Task: estimate the SevenNet-0 (machine-learned potential) result for MgO6Ta2 [P-421m, No. 113].
Answer: lowest optical phonon at the zone centre (negative if imaginary) 66.52 cm⁻¹

Task: estimate the PW91 result for O6SW [P4mm, No. 99].
Answer: lowest optical phonon at the zone centre (negative if imaginary) -188.9 cm⁻¹